Simulation summary

Crystal	Space group	Functional	Result
LaY3Ta2Nb2O16	C2	PBEsol	E_mix (ref. La2TaNbO8 and Y2TaNbO8, both C2) 8.278 meV per atom; hole conductivity effective mass (directional harmonic mean) 1.918 mₑ
LaYTaNbO8	C2	MACE-MPA-0 (machine-learned potential)	E_mix (ref. La2TaNbO8 and Y2TaNbO8, both C2) 10.47 meV per atom